Calculations on rhombohedral Ni5PdSe2Te6 (space group R3m, No. 160) (under an applied pressure of 1 GPa) with PBEsol yield a volume of 20 Å³ per atom. Calculations on monoclinic Co3CuNi3 (space group Cm, No. 8) with MACE-MPA-0 (machine-learned potential) yield a volume of 11 Å³ per atom. With N12, we obtain for SrRuTeO6 (space group P312) a volume of 14 Å³ per atom. Calculations on hexagonal Bi2Hf6Hg (space group P-62m, No. 189) with r2SCAN yield a volume of 23 Å³ per atom.